compound & space group & functional & shear modulus [GPa] & Young's modulus [GPa] \\
\hline
garnet Li3Nd3Te2O12 & - & GGA-PBEsol & 66 & 168 \\
cubic MoGa26As27 & F-43m, No. 216 & r2SCAN meta-GGA & 45 & 112 \\
trigonal Y2O2Se & P-3m1, No. 164 & r2SCAN meta-GGA & 68 & 170 \\
ZrPd6Tl & P4/mmm & r2SCAN meta-GGA & 65 & 171 \\
cubic Ge6SiO8 & F-43m, No. 216 & r2SCAN meta-GGA & 24 & 61 \\
monoclinic NpNbO4 & C2/c, No. 15 & r2SCAN meta-GGA & 58 & 152 \\
cubic ZrCu2Cd & Fm-3m, No. 225 & r2SCAN meta-GGA & 58 & 151 \\
Sc3SnC & Pm-3m & r2SCAN meta-GGA & 88 & 208 \\
monoclinic Zr2PdGa3 & Cm, No. 8 & r2SCAN meta-GGA & 64 & 165 \\
InSbTe3 & R-3m & r2SCAN+rVV10 & 8 & 23 \\
triclinic CaAs2P & P-1, No. 2 & r2SCAN+rVV10 & 31 & 77 \\
RbZr4S8 & R-3m & r2SCAN meta-GGA & 15 & 38 \\
hexagonal Zr5Sb4 & P6_3/mcm, No. 193 & r2SCAN meta-GGA & 51 & 134 \\
hexagonal Li2BaAu3 & P6/mmm, No. 191 & r2SCAN+rVV10 & 17 & 47 \\
tetragonal SrAu4Cd2 & I4/mmm, No. 139 & r2SCAN meta-GGA & 24 & 67 \\
monoclinic Pb7CdGa16Te16Se16 & C2, No. 5 & GGA-PBEsol & 16 & 40 \\
rhombohedral AgAu & R-3m, No. 166 & r2SCAN meta-GGA & 27 & 75 \\
tetragonal Sr3Cu2Fe2O5Se2 & I4/mmm, No. 139 & r2SCAN meta-GGA & 49 & 125 \\
orthorhombic AgMg2AlS4 & Pmn2_1, No. 31 & r2SCAN meta-GGA & 21 & 56 \\
trigonal Al2IrO6 & P321, No. 150 & r2SCAN meta-GGA & 127 & 320 \\
CdSnF6 & R-3 & r2SCAN+rVV10 & 18 & 44 \\
trigonal Y2OBr2 & P-3m1, No. 164 & r2SCAN+rVV10 & 24 & 61 \\
tetragonal HfZr15O32 & I-42m, No. 121 & r2SCAN meta-GGA & 70 & 187 \\
hexagonal Zr5Pb3 & P6_3/mcm, No. 193 & GGA-PBEsol & 42 & 112 \\